- amorphous HfO2 with 6.7 OH per nm², reaction O-H* + Hf(NEtMe)4 → O-Hf(NEtMe)3* + HNEtMe (Hf(NEtMe)4 = tetrakis(ethylmethylamido)hafnium), 1.19 nm² cell, gas at 10 Pa: transition-state theory on ωB97M-V//r²SCAN+rVV10 (remark: r2SCAN+rVV10 missed its lab check on sticking probabilities; an upper limit; crowded by its periodic images; includes a rearrangement of the surface; one patch of a glass that a learned potential made) base-10 logarithm of the per-site net rate in s⁻¹ at 150 °C, assuming no competing reactions 4.1, base-10 logarithm of the per-site net rate in s⁻¹ at 250 °C, assuming no competing reactions 4.1, base-10 logarithm of the per-site net rate in s⁻¹ at 350 °C, assuming no competing reactions 4.0, base-10 logarithm of the per-site net rate in s⁻¹ at 450 °C, assuming no competing reactions 4.0
- pristine TiN(100), inhibitor layer of p-toluidine (bound by toluidine → C7H8N* + ½ H2), cell footprint 1.78 nm²: rev-vdW-DF2//r²SCAN+rVV10 (remark: r2SCAN+rVV10 missed its lab check on layers' densities and losses) saturation coverage θ_sat (filled until no sites remain or further molecules gain over 0.8 eV less than the first) 4.5 molecules per nm²